* AlCuNi2 in P4/mmm: r2SCAN interband ε2 (0.5 eV) 36, interband ε2 (0.75 eV) 64, interband ε2 (1 eV) 66, interband ε2 (1.25 eV) 44, interband ε2 (1.5 eV) 32, interband ε2 (2 eV) 17
* In3PtY3Ge2 in P-62m: r2SCAN interband ε2 (3 eV) 19, interband ε2 (5 eV) 7.2
* CoNb5 in Cmmm: r2SCAN interband ε2 (3 eV) 19, interband ε2 (5 eV) 16
* Ti4NbNi in P4/mmm: r2SCAN interband ε2 (0.5 eV) 81, interband ε2 (0.75 eV) 56, interband ε2 (1 eV) 49, interband ε2 (1.25 eV) 42, interband ε2 (1.5 eV) 33, interband ε2 (2 eV) 23
* BiPt2Ca5 in I4/mcm: r2SCAN interband ε2 (3 eV) 9.0, interband ε2 (5 eV) 5.8
* TaFeIrAl in F-43m: r2SCAN interband ε2 (3 eV) 21, interband ε2 (5 eV) 13
* V2TiB4 in Immm: r2SCAN interband ε2 (0.5 eV) 70, interband ε2 (0.75 eV) 52, interband ε2 (1 eV) 41, interband ε2 (1.25 eV) 31, interband ε2 (1.5 eV) 30, interband ε2 (2 eV) 21
* Sc6GeTe3Se2 in C2/m: r2SCAN interband ε2 (0.5 eV) 23, interband ε2 (0.75 eV) 6.2, interband ε2 (1 eV) 6.5, interband ε2 (1.25 eV) 12, interband ε2 (1.5 eV) 9.1, interband ε2 (2 eV) 7.4
* Zn4Au2La3 in C2/m: r2SCAN interband ε2 (3 eV) 6.4, interband ε2 (5 eV) 7.5
* Pt4PdMg5 in P4/mmm: r2SCAN interband ε2 (3 eV) 9.2, interband ε2 (5 eV) 4.7
* AuIrHf2 in P4/mmm: r2SCAN interband ε2 (3 eV) 6.4, interband ε2 (5 eV) 12
* Hf4IrAg in P4/mmm: r2SCAN interband ε2 (0.5 eV) 45, interband ε2 (0.75 eV) 50, interband ε2 (1 eV) 38, interband ε2 (1.25 eV) 28, interband ε2 (1.5 eV) 26, interband ε2 (2 eV) 20
* NiAu3 in I4/mmm: r2SCAN interband ε2 (3 eV) 9.9, interband ε2 (5 eV) 5.6
* Ru5Nb2Si in Pbam: r2SCAN interband ε2 (0.5 eV) 64, interband ε2 (0.75 eV) 44, interband ε2 (1 eV) 34, interband ε2 (1.25 eV) 33, interband ε2 (1.5 eV) 29, interband ε2 (2 eV) 28
* Pa2H5 in Ibam: r2SCAN interband ε2 (0.5 eV) 75, interband ε2 (0.75 eV) 55, interband ε2 (1 eV) 34, interband ε2 (1.25 eV) 29, interband ε2 (1.5 eV) 21, interband ε2 (2 eV) 11
* Ti2RuZn in P4/mmm: r2SCAN interband ε2 (0.5 eV) 40, interband ε2 (0.75 eV) 33, interband ε2 (1 eV) 23, interband ε2 (1.25 eV) 29, interband ε2 (1.5 eV) 36, interband ε2 (2 eV) 27
* Ir6WV in P-6m2: r2SCAN interband ε2 (0.5 eV) 34, interband ε2 (0.75 eV) 39, interband ε2 (1 eV) 40, interband ε2 (1.25 eV) 32, interband ε2 (1.5 eV) 40, interband ε2 (2 eV) 40
* BePd6Sb2 in P-62m: r2SCAN interband ε2 (3 eV) 14, interband ε2 (5 eV) 7.2
* CrMo4V in P4/mmm: r2SCAN interband ε2 (0.5 eV) 25, interband ε2 (0.75 eV) 27, interband ε2 (1 eV) 38, interband ε2 (1.25 eV) 42, interband ε2 (1.5 eV) 36, interband ε2 (2 eV) 33
* RhRuSc6 in I4/mmm: r2SCAN interband ε2 (0.5 eV) 70, interband ε2 (0.75 eV) 57, interband ε2 (1 eV) 34, interband ε2 (1.25 eV) 22, interband ε2 (1.5 eV) 16, interband ε2 (2 eV) 13
* Pt4NbY2Ge3 in P-4m2: r2SCAN interband ε2 (0.5 eV) 48, interband ε2 (0.75 eV) 25, interband ε2 (1 eV) 18, interband ε2 (1.25 eV) 23, interband ε2 (1.5 eV) 18, interband ε2 (2 eV) 15
* Pt3Al2 in I4/mmm: r2SCAN interband ε2 (0.5 eV) 42, interband ε2 (0.75 eV) 17, interband ε2 (1 eV) 16, interband ε2 (1.25 eV) 13, interband ε2 (1.5 eV) 13, interband ε2 (2 eV) 8.8
* NbTa2Te6 in C2/m: r2SCAN+rVV10 interband ε2 (3 eV) 10, interband ε2 (5 eV) 10
* Sn2PTe in R-3m: r2SCAN+rVV10 interband ε2 (0.5 eV) 36, interband ε2 (0.75 eV) 7.5, interband ε2 (1 eV) 3.8, interband ε2 (1.25 eV) 15, interband ε2 (1.5 eV) 40, interband ε2 (2 eV) 45
* In2Zn2YLa in P-3m1: r2SCAN interband ε2 (0.5 eV) 44, interband ε2 (0.75 eV) 20, interband ε2 (1 eV) 26, interband ε2 (1.25 eV) 29, interband ε2 (1.5 eV) 21, interband ε2 (2 eV) 17
* Ca5Rh3 in P63/mcm: r2SCAN interband ε2 (0.5 eV) 62, interband ε2 (0.75 eV) 33, interband ε2 (1 eV) 27, interband ε2 (1.25 eV) 22, interband ε2 (1.5 eV) 19, interband ε2 (2 eV) 12
* Mo3V8 in C2/m: r2SCAN interband ε2 (3 eV) 23, interband ε2 (5 eV) 13
* PbInRh3S2 in R-3m: r2SCAN interband ε2 (0.5 eV) 25, interband ε2 (0.75 eV) 39, interband ε2 (1 eV) 27, interband ε2 (1.25 eV) 29, interband ε2 (1.5 eV) 24, interband ε2 (2 eV) 14
* La3YAs4 in Cmmm: r2SCAN+rVV10 interband ε2 (3 eV) 9.0, interband ε2 (5 eV) 8.0
* Pt2CaGe2 in C2/m: r2SCAN interband ε2 (0.5 eV) 31, interband ε2 (0.75 eV) 24, interband ε2 (1 eV) 22, interband ε2 (1.25 eV) 15, interband ε2 (1.5 eV) 14, interband ε2 (2 eV) 12
* Sn3CuRh4Sr2 in P-4m2: r2SCAN interband ε2 (0.5 eV) 70, interband ε2 (0.75 eV) 49, interband ε2 (1 eV) 34, interband ε2 (1.25 eV) 27, interband ε2 (1.5 eV) 20, interband ε2 (2 eV) 16
* GaIrFeMn in F-43m: r2SCAN interband ε2 (3 eV) 20, interband ε2 (5 eV) 8.6